Calculations on interstitial H in amorphous InGaZnO4 of low density (4.75 g/cm³) (mean over sites) with HSE06 (relaxed in HSE06) (remark: a learned potential made the glass; not checked against measurements; the RPA puts such levels lower in energy; some of its traps are shallow in r2SCAN, and may ionise in a larger cell) yield an E_c − ε(1+/1−) of -0.25 eV and an energy separation E_C − E_T for the +1/-1 transition, each charge state having made any downhill hop of -0.25 eV.